First-principles data

LiSrVS4 in I-4
functional: r2SCAN+rVV10
atomic volume: 23.1 Å^3/atom

Ga₄O₂₀Sn₄Zr₃ in C2/m, No. 12
functional: DFT (r2SCAN)
calculated E_g: 2.87 eV

AsBiCuLa in P4/nmm, No. 129
functional: DFT-PBEsol
atomic volume: 23.0 Å^3/atom

Al₃C₃Y in R3m, No. 160
functional: DFT (r2SCAN)
atomic volume: 12.6 Å^3/atom

Cd2SCl2 in I-42d
functional: DFT (r2SCAN)
atomic volume: 23.5 Å^3/atom

BaCuDyTe₃ in Cmcm, No. 63
functional: r2SCAN+rVV10
remark: 4f moments left out
net magnetization: 0.00 μ_B/atom

CuFe2S6 in Pmn21
functional: r2SCAN+rVV10
enthalpy of formation: -0.41 eV atom⁻¹

GaP with 10^17 beryllium dopant atoms per cubic centimetre, synthesized at 700 °C with the anion share set to 0.3
functional: VASP (PBEsol with hybrid band edges)
remark: an upper limit
log10 of the compensating charge density in e/cm³: 12